DFT results

Compound, Symmetry, Case, Functional, Electron work function [eV], lab value
Hf3NaN4(001) slab, #12, -, DFT-r2SCAN, 1.96, -
HgBa(110) slab, #221, -, DFT-r2SCAN, 2.49, -
Ta2Hf3Ge3(21-30) slab, #193, -, DFT-r2SCAN, 4.14, -
Zn2Au2Ba(112) slab, #139, -, r2SCAN+rVV10, 3.26, -
ThY4N5(310) slab, #87, -, r2SCAN+rVV10, 1.69, -
Zn3Ca5(112) slab, #140, -, DFT-r2SCAN, 2.74, -
Er2Os, Pnma, (201) surface, DFT-r2SCAN, 3.06, -
CdPt2Sb(120) slab, #57, -, r2SCAN+rVV10, 4.58, -
Zr2N(01-11) slab, #164, -, DFT-r2SCAN, 3.40, -
SnSc5(010) slab, #63, -, DFT-r2SCAN, 3.60, -
PdZrSb(112) slab, #62, -, DFT-r2SCAN, 4.37, -
alpha-Sn(110) slab, -, -, r2SCAN+rVV10, 4.45, Sn (γ): work function = 4.28 eV (photoelectric threshold)
Mn2TbGe2(001) slab, #139, -, DFT-r2SCAN, 3.12, -
IrCuO4(130) slab, #65, -, DFT-r2SCAN, 6.77, -
TiGe2(10-10) slab, #180, -, DFT-r2SCAN, 3.98, -
Ru4Ti3Si(01-18) slab, #166, -, DFT-r2SCAN, 4.53, -